When a surface Ru atom (bonded to 9 Ru, and to F of the adsorbate; level with the adsorbate-free surface's top heavy atom; one of 11 alike) beside the adsorbed product of the step WF4* → WF3* + F* (earlier: WF6 dissociates at its bond to F, then the fragment gives F to the face) on clean Ru(0001) (adsorbed at an areal density of 0.99/nm²) is calculated with PBEsol ΔSCF on r2SCAN+rVV10 geometries (remark: its lab check passed, but had no case like this; the product may have lower forms), the Fermi-referenced Ru 3d5/2 XPS binding energy calibrated to a single measured peak is 279.78 eV and the Ru 3d5/2 binding energy shift relative to the substrate peak is -0.21 eV.
We ran r2SCAN ΔSCF on r2SCAN+rVV10 geometries on a surface Ru atom (bonded to 6 Al and 4 Ru, and to Xe of the adsorbate; level with the adsorbate-free surface's top heavy atom) beside reacted XeF2 (split into Xe (on Ru), F (on Al) and F (on Al and Ru)) on RuAl(110) (clean surface) (adsorbed at an areal density of 1.00/nm²) (remark: its lab check passed, but had no case like this; its calibration, in a metal, may not carry over; other products may be lower) and found that its Fermi-referenced Ru 3d5/2 XPS binding energy calibrated to a single measured peak is 278.58 eV.